Calculated properties

[LDA] demicheleite-(I) (bismuth thioiodide), uniaxially strained by -3% along [100]: mean electron effective mass = 0.26 m_e
[PBEsol] AuBiS2 [P-6m2, no. 187]: mean electron effective mass = 0.40 m_e
[PBE] PdSeO4 [C2/c], +2.4% shear strain between [100] and [010]: mean electron effective mass = 2.16 m_e
[PBE+D3(BJ)] GaZnInO4 [R3m], at 7.5 GPa: mean electron effective mass = 0.21 m_e; vs measured: GaZnInO4 (amorphous) at ambient pressure: electron mass 0.34 m_e
[PBEsol] Ga3PAs2 [P63mc, no. 186], (10-10) plane strained biaxially by +1.6%: mean electron effective mass = 0.04 m_e
[GLLB-SC] H4ScNF4 [I4/mcm, no. 140], at 2 gigapascals: mean electron effective mass = 0.64 m_e
[PBEsol] Al2ScIn3N6 [C2, no. 5]: mean electron effective mass = 0.20 m_e
[PBE] YScGaN3 [Pm, no. 6], fixed YScAlN3 cell: mean electron effective mass = 0.37 m_e
[PBE] ordered Ge0.125Si0.875 [I-42m, no. 121]: mean electron effective mass = 0.33 m_e
[PBEsol+U] In6MoO12 [R-3, no. 148]: mean electron effective mass = 0.26 m_e
[GFN1-xTB (tight binding)] HfZr3S8 [I-42m], at 1.5 GPa (remark: doubtful): mean electron effective mass = 1.81 m_e
[PBE] 2H-aluminium nitride, at 6 gigapascals: mean electron effective mass = 0.31 m_e
[PBE] Na4AgCl5 [Immm]: mean electron effective mass = 0.45 m_e
[WC] HfNiGe [F-43m, no. 216]: mean electron effective mass = 0.62 m_e
[GLLB-SC] RbAgO [I4/mmm], -1% biaxial strain in the (100) plane: mean electron effective mass = 0.64 m_e
[r2SCAN] HfSiC2 [P3m1, no. 156]: mean electron effective mass = 0.77 m_e
[GFN1-xTB (tight binding)] ordered MoS1.5Se0.5 [P-3m1, no. 164], sheared by +4.5% between the [1-100] and [11-20] axes: mean electron effective mass = 0.99 m_e
[AM05] θ-aluminum(III) oxide [C2/m, no. 12], sheared by +4.5% between the [010] and [100] axes: mean electron effective mass = 0.38 m_e
[PBEsol] In2GaBAs4 [I-4, no. 82], (100) plane strained biaxially by +1%: mean electron effective mass = 0.03 m_e
[PBEsol] Cs2LiSbI6 [Fm-3m, no. 225], (001) plane strained biaxially by -1.5%: mean electron effective mass = 0.33 m_e
[PBE] Cs2Sn2Br3I3 [Pmmm, no. 47]: mean electron effective mass = 0.10 m_e
[PBE] ordered In0.8Al0.2P [R3m, no. 160]: mean electron effective mass = 0.07 m_e
[LDA] MgZnO2 [Pm], -2.25% biaxial strain in the (001) plane, other dimensions held: mean electron effective mass = 0.27 m_e
[PBEsol] NaSr2O6I [Fm-3m, no. 225]: mean electron effective mass = 0.47 m_e